tungsten triselenide (WSe3) (P4/nmm, tetragonal) / revTPSS (remark: doubtful: it includes the strain energy of another functional's geometry) / energy difference ΔE with respect to the P4/ncc phase: 257.3 meV per atom
ReO3-type tungstia / PBEsol (remark: doubtful: it includes the strain energy of another functional's geometry) / energy difference ΔE with respect to the P4/ncc phase: 13.55 meV per atom